DFT results

| Formula | Space group | System | Method | Remark | Highest zone-center phonon frequency [cm⁻¹] |
|---|---|---|---|---|---|
| Mg3Li2As2Te | P4/mmm | - | PET-OMAD-S (machine-learned potential) | without LO-TO splitting | 381 |
| Al4CuRu | P4/nmm | +2% biaxial strain in the (001) plane | PBE | without LO-TO splitting | 332 |